Simulation summary

Task: estimate the DD-r2SCAN result for the W_Hf-V_Hf complex in monoclinic HfO2 in P21/c, monoclinic (M_tot = 0 μ_B at q = -2, M_tot = 1 μ_B at q = -3) (remark: such values missed their lab check).
Answer: luminescence band width at 0 K for capture of an electron by the defect with charge -2 0.52 eV

Q: What does HISS give for the Sn_Ga-V_O complex in β-Ga2O3 (Ga site: 4-fold O coordination, mean distance 1.84 Å, O site: 3-fold Ga coordination, mean distance 1.91 Å, net moment 1 μB (q = +2) and 0 μB (q = +1), metastable geometry for q = +2) (remark: one charge is never the lowest (negative U); the pair isn't bound at some charges; such values missed their lab check)?
A: The luminescence band width at 0 K for capture of an electron by the defect with charge +2 is 0.51 eV.

Task: estimate the DFT (r2SCAN) result for the Si_C-H_i complex in 4H-SiC in P63mc, hexagonal (k-type C site, M = 0 μB (q = +1), M = 1 μB (q = 0), metastable structure at q = 0) (remark: one charge is never the lowest (negative U); such values missed their lab check).
Answer: PL band width W(0 K) for hole capture by the 0 state 0.56 eV

Task: estimate the DD-r2SCAN result for a Ta_Al center in α-Al2O3 (M_tot = 2 μ_B at q = 0, M_tot = 3 μ_B at q = -1) (remark: such values missed their lab check).
Answer: luminescence band width at 0 K for capture of an electron by the defect with charge 0 0.73 eV and PL band width W(0 K) for hole capture by the -1 state 0.75 eV

Q: What does DD-r2SCAN give for S on Si's site next to S on Si's site in diamond cubic Si in Fd-3m (net spin 0 μB at charge +2 and 1 μB at charge +1) (remark: such values missed their lab check)?
A: The luminescence band width at 0 K for capture of an electron by the defect with charge +2 is 0.05 eV and the PL band width W(0 K) for hole capture by the +1 state is 0.06 eV.

Task: estimate the hybrid DFT (HSE06) result for a N_O center in ordered Hf0.5Zr0.5O2 in Pc, monoclinic (O position, neighbour shell 2 Hf + 2 Zr averaging 2.19 Å, spin moment 0 μB at q = +5, 1 μB at q = +4, metastable at q = +5) (remark: it has rearranged away from the named sites; one charge is never the lowest (negative U); an unsure charge correction; a lower structure may be missing; such values missed their lab check).
Answer: luminescence band width at 0 K for capture of an electron by the defect with charge +5 0.58 eV

Q: What does hybrid DFT (HSE06) give for the Hf_Si-O_i complex in beta-Si3N4 in P63/m, hexagonal (spin-polarized, total moment 1 μB at charge state -1 and 0 μB at charge state -2, not the lowest-energy structure but a metastable one at charge state -2) (remark: one charge is never the lowest (negative U); such values missed their lab check)?
A: The luminescence band width at 0 K for capture of an electron by the defect with charge -1 is 0.67 eV and the PL band width W(0 K) for hole capture by the -2 state is 0.50 eV.

Q: What does hybrid DFT (HSE06) give for P on Ge's site next to a vacancy of Ge in diamond-cubic Ge in Fd-3m (net spin 0 μB at charge -1 and 1 μB at charge -2) (remark: the spin is unsure; depends on the cell's size; such values missed their lab check)?
A: The luminescence band width at 0 K for capture of an electron by the defect with charge -1 is 0.08 eV and the PL band width W(0 K) for hole capture by the -2 state is 0.04 eV.

Task: estimate the HISS result for P on Al's site in wurtzite AlN in P63mc (net spin 0 μB at charge 0 and 1 μB at charge -1) (remark: one charge is never the lowest (negative U); such values missed their lab check).
Answer: PL band width W(0 K) for hole capture by the -1 state 0.59 eV

Task: estimate the DD-r2SCAN result for a Tc_Ge center in rutile GeO2 (M_tot = 2 μ_B at q = +1, M_tot = 3 μ_B at q = 0) (remark: such values missed their lab check).
Answer: luminescence band width at 0 K for capture of an electron by the defect with charge +1 0.64 eV